When the reaction AlCl2* → AlCl* + Cl* (decomposition of an adsorbed fragment; the group's Cl moves to a surface Si atom that is two bonds from its site, and its Al atom bonds to a surface Si atom that is bonded to its site) at the two atoms of one dimer (Si-AlCl2 and Si-Cl) on otherwise adsorbate-free Si0.5Ge0.5(001) 2×1 surface, epitaxially strained to Si (−2.0%) (2.36 nm² supercell) is calculated with r2SCAN+rVV10 (remark: this method missed its lab check on barriers; one random arrangement of the alloy; the surface rearranged as it relaxed), the activation barrier is 0.06 eV and the ΔE‡_rev is 0.00 eV.
When the ligand transfer Cl* + SiI(CH3)3 → I* + SiCl(CH3)3, which hands I to a top Cu atom (originally bonded to 3 Cl) on CuCl(110) (1.60 nm² cell) is calculated with r2SCAN+rVV10 (remark: this method missed its lab check on barriers; the whole slab distorted, so it may not be the real surface), the Ea from the adsorbed state is 1.07 eV, the apparent activation barrier relative to the separated reactants is 0.31 eV, the reverse reaction barrier with the products still adsorbed is 1.06 eV and the overall activation energy with desorption included, taken as the largest climb from any state to a later one is 1.07 eV.
We ran HSE06-D3(BJ)//r2SCAN+rVV10 on the reaction Sb(CH3)3(g) → Sb(CH3)2* + CH3* (dissociative adsorption) at the two atoms of one dimer (bare Ge and bare Ge) on otherwise H-saturated Ge(001)(2×1) (2.56 nm² supercell) (remark: r2SCAN+rVV10 missed its lab check on barriers; one fragment hasn't reached its own site) and found that its Ea from the adsorbed state is 1.72 eV and its relative energy of the transition state (zero = separated reactants) is 0.02 eV.
We ran rev-vdW-DF2//r2SCAN+rVV10 on the reaction O-H* + SiH3Cl → O-SiH3* + HCl (first ligand exchange) on a-SiO2 at a surface coverage of 4.1 OH/nm² (cell area 1.45 nm²) (remark: r2SCAN+rVV10 missed its lab check on barriers; one patch of a glass that a learned potential made) and found that its activation energy Ea measured from the adsorbed state is 0.99 eV, its transition state energy ETS referenced to the non-interacting reactants is 0.44 eV, its E(TS) − E(adsorbed products) is 0.92 eV and its effective barrier with desorption included (largest climb from any state to a later one along the reaction path) is 0.99 eV.